* Hf3NbTi2C6 (C2/m), -0.5% biaxial strain in the (001) plane: DFT-PBE volume 11.5 Å³/atom
* Heusler CuRh2Sn (Fm-3m): DFT-PBE energy of formation -0.33 eV/atom
* tetragonal HfO8TiZr2 (I-42m, No. 121), +2.25% biaxial strain in the (001) plane, other dimensions held: DFT-r2SCAN mean distance to the nearest neighbour 2.003 Å, shortest distance from Zr to its first shell of neighbours 2.081 Å, longest distance from Zr to its first shell of neighbours 2.081 Å
* trigonal Al4SSeTe2 (P3m1, No. 156): MACE-MPA-0+D3(BJ) (machine-learned potential) energy of formation -0.49 eV/atom
* Cs2LiSbI6 (Fm-3m), +0.75% biaxial strain in the (001) plane: DFT-r2SCAN volume 43.7 Å³/atom
* trigonal MoNbSSe3 (P3m1, No. 156), +3% biaxial strain in the (0001) plane: DFT-PBEsol (remark: doubtful: it includes the strain energy of another functional's geometry) energy relative to the unstrained cell 26.04 meV/atom
* trigonal Nb2S6Sn (P-3m1, No. 164), on the lattice of SnPt2S6: rev-vdW-DF2 lowest optical phonon at the zone centre (negative if imaginary) 48.36 cm⁻¹
* NbBSn2 (R3m): DFT-PBEsol volume 18.6 Å³/atom
* orthorhombic C2Ge3 (Imm2, No. 44): rev-vdW-DF2 lattice constant a 2.986 Å, lattice constant b 3.000 Å, lattice constant c 31.50 Å, density 5.694 g/cm³, mean distance to the nearest neighbour 2.085 Å, shortest distance from C to its first shell of neighbours 1.720 Å
* Na3LiZn2S4 (Imm2), +1.6% uniaxial strain along [100]: DFT-PBE (remark: doubtful) hole mass (harmonic mean over directions) 0.681 m_e
* monoclinic ordered InSe0.5S0.5 (Pm, No. 6), Pm order with 50% unlike pairs: DFT (LDA) (remark: doubtful: it includes the strain energy of another functional's geometry) energy of formation -0.53 eV/atom
* orthorhombic CuKS4Y2 (Cmcm, No. 63), +1% biaxial strain in the (001) plane: DFT-HSE06 computed smallest direct gap 2.105 eV